[PET-OMat-S (machine-learned potential)] NiAs-type PtBi: shear modulus (Hill average) = 30.38 GPa, Young's modulus (Hill average) = 83.26 GPa, elastic constant C11 = 140.9 GPa, elastic constant C12 = 89.84 GPa, elastic constant C13 = 77.60 GPa, elastic constant C33 = 198.3 GPa
[LDA] hexagonal AuNiO2 (space group No. 194), +1.5% uniaxial strain along [1-100]: density of states within about 0.2 eV of the Fermi level = 0.615 states/eV per atom, spin polarisation near the Fermi level = 39.51 %, largest spin moment on one atom = 0.401 μB
[SevenNet-0+D3(BJ) (machine-learned potential)] Hf2ZrO6 (space group P-3m1): volume = 10.9 Å³ per atom
[PBE] HfSnS2Se2, nanosheet, +0.5% uniaxial strain along a shortest lattice vector: energy relative to the unstrained cell = 0.175 meV/atom, uniaxial stress, positive in tension = 0.325 N/m
[r2SCAN] hexagonal WPCl (space group No. 187): calculated band gap = 0.00 eV
[WC] HfSn2S5Se, nanosheet, +2.4% biaxial strain in its plane: calculated band gap = 0.52 eV
[PBEsol] Heusler MnPd2Ge (space group Fm-3m), +3% biaxial strain in the (001) plane: density = 9.844 g/cm³, mean distance to the nearest neighbour = 2.656 Å, shortest distance from Pd to its first shell of neighbours = 2.656 Å, longest distance from Pd to its first shell of neighbours = 2.656 Å, strain normal to the (001) plane = -5.608 %
[vdW-DF] tetragonal Ba3HfSn2O9 (space group No. 123) (remark: doubtful: it includes the strain energy of another functional's geometry): formation energy = -2.74 eV per atom
[r2SCAN] rhombohedral YSc2InN4 (space group No. 166), -1.2% uniaxial strain along [0001]: calculated smallest direct gap = 2.030 eV
[PBE] orthorhombic ordered PdGe0.25Si0.75 (space group No. 36): density of states within about 0.4 eV of the Fermi level = 0.272 states/eV per atom
[r2SCAN] tetragonal TiVMnRu (space group No. 99): density of states within about 0.2 eV of the Fermi level = 0.254 states/eV per atom, mean Fermi velocity = 4.592 10⁵ m/s
[PBE] trigonal ordered Al0.5Ga0.5N (space group No. 156): bulk modulus = 183 GPa